First-principles data

crystal & case & functional & remark & electronic energy of the triplet relative to the singlet [eV] \\
\hline
gaseous In(NMe2)2⁺ & singlet, cation of: bis(dimethylamido)indium & ωB97M-V//ωB97X-D3(BJ) & a ground state's spin is unsure & 0.20 \\
gaseous Si(SiH3)2 & name: bis(silyl)silicon & ωB97M-V//ωB97X-D3(BJ) & - & 0.57 \\
gaseous Rh(dmae)2⁺ & singlet, cation of: bis(2-dimethylaminoethoxo)rhodium & ωB97M-V//ωB97X-D3(BJ) & - & 0.15 \\
gaseous Ru(allyl)(cod)⁺ & singlet, cation of: (allyl)(1,5-cyclooctadiene)ruthenium & r2SCAN-D4//ωB97X-D3(BJ) & - & 0.32 \\
gaseous Rh(C2H4)2⁺ & singlet, cation of: bis(ethylene)rhodium & PBE0-D3(BJ)//ωB97X-D3(BJ) & a ground state's spin is unsure & 0.09 \\
gaseous AsCl2⁻ & singlet, anion of: arsenic dichloride & B2GP-PLYP-D3(BJ)//ωB97X-D3(BJ) & a ground state's spin is unsure & 0.05 \\
gaseous HfEt⁺ & singlet, rearranged, cation of: ethylhafnium & ωB97M-V//ωB97X-D3(BJ) & spin-contaminated & 0.34 \\
gaseous Mo(EtCp)(CO)(NO) & name: carbonyl(ethylcyclopentadienyl)(nitrosyl)molybdenum & PBE0-D3(BJ)//ωB97X-D3(BJ) & - & 0.22 \\
gaseous WOF2 & name: difluorooxotungsten & B2GP-PLYP-D3(BJ)//ωB97X-D3(BJ) & - & 0.30 \\
gaseous PtO(OH)⁺ & singlet, cation of: hydroxooxoplatinum & ωB97M-V//ωB97X-D3(BJ) & the triplet is spin-contaminated, so the true gap may differ much & 0.20 \\
gaseous Rh(PF3)2⁺ & singlet, cation of: bis(trifluorophosphine)rhodium & ωB97M-V//ωB97X-D3(BJ) & - & 0.46 \\
gaseous Rh(Me-amd) & name: (N,N'-dimethylacetamidinato)rhodium & r2SCAN-D4//ωB97X-D3(BJ) & a ground state's spin is unsure & 0.05 \\
gaseous TaCl2(NH2) & name: amidodichlorotantalum & ωB97M-V//ωB97X-D3(BJ) & a ground state's spin is unsure; spin-contaminated & 0.07 \\
gaseous Hf(NMe2)⁺ & singlet, cation of: (dimethylamido)hafnium & r2SCAN-D4//ωB97X-D3(BJ) & - & 0.22 \\
gaseous RuH(PF3)2⁻ & singlet, anion of: hydridobis(trifluorophosphine)ruthenium & B2GP-PLYP-D3(BJ)//ωB97X-D3(BJ) & - & 0.69 \\
gaseous Rh(MeCp)(CO) & name: carbonyl(methylcyclopentadienyl)rhodium & PBE0-D3(BJ)//ωB97X-D3(BJ) & a ground state's spin is unsure & 0.06 \\